{"formula": "gaseous WCl5(NHtBu)", "case": "name: (tert-butylamido)pentachlorotungsten", "xc": "ωB97X-D3(BJ)", "W Hirshfeld charge [e]": 0.59, "lowest net atomic charge on Cl from Hirshfeld population analysis [e]": -0.15, "max. Hirshfeld charge on one Cl atom [e]": -0.06, "Hirshfeld charge on the t-butylamido ligand [e]": 0.08}